First-principles data

| Crystal | System | Theory | Remark | Result |
|---|---|---|---|---|
| isolated neutral B–V atom pair | lowest electronic state found, head-on collision, by centre-of-mass energy | scalar-relativistic Hartree-Fock | not checked against measurements | turning-point distance for a collision energy of 3 eV 1.509 Å; turning-point distance for a collision energy of 10 eV 1.178 Å; turning-point distance for a collision energy of 30 eV 0.929 Å; turning-point distance for a collision energy of 100 eV 0.699 Å; turning-point distance for a collision energy of 300 eV 0.4995 Å; turning-point distance for a collision energy of 1000 eV 0.3089 Å |
| a-GeS₂ | reaction Ge-S + HF → Ge-F + H-S of one molecule with one Ge-S bond, at one 2.23 Å bond picked as typical, with the attacked Ge bonded to 4 S, and the leaving S to 2 Ge at an angle of 109° to the bond | r2SCAN+rVV10 | not checked against measurements; a learned potential made the glass | reactant complex energy with respect to the isolated molecule and the empty glass -0.03 eV |